First-principles data

the gas-phase dissociative ionization e⁻ + InH(OtBu) → In(OtBu) + H⁺ + 2 e⁻ was studied in PBE0-D3(BJ)//ωB97X-D3(BJ) (remark: not checked against measurements), where its 0 K thermochemical limit for the reaction equals 14.53 eV.
an adlayer of CH on Si/Ti-terminated Ti5Si3(0001) (1.44 nm² cell) was studied in rev-vdW-DF2 (remark: the program warned about an electronic state), where its φ (coverage 6.3 nm⁻²) equals 3.68 eV, its average QTAIM (Bader) charge per adsorbate at 6.3 nm⁻² equals -1.57 e, its φ (coverage 8.3 nm⁻²) equals 3.35 eV and its average QTAIM (Bader) charge per adsorbate at 8.3 nm⁻² equals -1.57 e.
gaseous CoCp(CO)(NH3) (name: ammine(carbonyl)(cyclopentadienyl)cobalt) was studied in PBE0-D3(BJ)//ωB97X-D3(BJ) (remark: not checked against measurements), where its VDE (fragmented anion, loosely held together) equals 1.50 eV.
Within RPBE//rev-vdW-DF2, the bond scission of adsorbed CHCHCHO that gives CCHCHO* and H* on copper (111) is found to have an activation energy from the adsorbed reactant of 1.04 eV.
Within r²SCAN-D4//ωB97X-D3(BJ), the process SeCl3(g) + e⁻ → SeCl2(g) + Cl⁺(g) + 2e⁻ (remark: not checked against measurements) is found to have a 0 K thermochemical limit for the reaction of 14.50 eV.
Within rev-vdW-DF2//r²SCAN+rVV10, OH/H-terminated Si(100)-(2×1), one OH and one H per dimer with the OH all on one side of the row, with 1.7 OH per nm² replaced by F (simulation cell with a 1.18 nm² cross-section parallel to the surface) (remark: r2SCAN+rVV10 missed its lab check on level shifts) is found to have a vacuum level offset between the modified and unmodified surfaces (modified minus unmodified), referenced to the bulk-like region of the slab of 0.47 eV.
Within r²SCAN, Y-doped polar orthorhombic ZrO2 (Pca2₁) with Y on 12.5% of cation sites and charge-compensating vacancies on 3.12% of O sites ((111) layer strained biaxially by 0%, random alloy modelled by a single Zr28Y4O62 SQS, no domain walls, long axis as 1 and polarization direction as 3, fluorite taken as the nonpolar reference) (remark: not checked against measurements; a more distorted form of the stress-free polar phase is lower) is found to have a piezoelectric modulus d33,f of a laterally clamped film along the surface normal of -0.57 pm/V.
an unsupported (001) nanosheet comprising 12 cationic layers of orthorhombic Pca21-Hf0.5Zr0.5O2 (polar axis: c, ordering: alternate Hf and Zr planes, cell area: 26 Å², adsorbed per face: 2 H2O/cell, positive-to-negative face transfer: 1 H⁺/cell) was studied in r²SCAN+rVV10 (remark: not checked against measurements; rough, as the bare film leaves this phase), where its ΔE per cell for H2O uptake by the bare film (ΔE < 0 is favorable) equals -7.557 eV.
Within optB88-vdW on rev-vdW-DF2 geometries, an ordered monolayer of the thiol C4H10S (R-SH → RS* + ½ H2, R = butyl) on bare Rh(111) substrate (molecular coverage 4.02 nm⁻², 1 per periodic cell) (remark: this kind of calculation missed its lab check; such changes were mostly too negative; noisy by about 0.05 eV) is found to have a work function difference (coated minus uncoated) of -1.59 eV.
the gas-phase dissociative electron attachment e⁻ + GaMeF2 → GaF2⁻ + CH3 was studied in PBE0-D3(BJ)//ωB97X-D3(BJ) (remark: not checked against measurements), where its 0 K thermochemical limit for the reaction equals 0.44 eV.
Within r²SCAN + Landauer transport, Cl at the Σ5 (310)[001] symmetric tilt grain boundary in bcc Mo (substituted for Mo, areal solute concentration 1.27 atoms/nm²) (remark: this method missed its lab check on pure metals' clean boundaries; may not be converged) is found to have an impurity-induced excess boundary resistance (resistance × area) of 0.193 fΩ m², an AR of 0.861 fΩ m², a mean reflection coefficient for electrons of 51.4 % and a Landauer conductance per unit area of 0.5965 ×10¹⁵ S/m².
An N atom (bonded to 3 Si at 1.73 to 1.79 Å; 4.9 Å from the defect's centre; 3.1 Å into the amorphous Si3N4 from the interface) at an O vacancy (charge 0; 0.4 Å into the amorphous Si3N4 from the interface) in a stack of SiO2 on Si3N4 was studied in r²SCAN ΔSCF on HSE06 geometries (remark: atoms' shifts narrowly missed their lab check; one small model of the interface), where its ΔBE(N 1s) vs. the interior mean of defect-free amorphous Si3N4 equals 0.24 eV.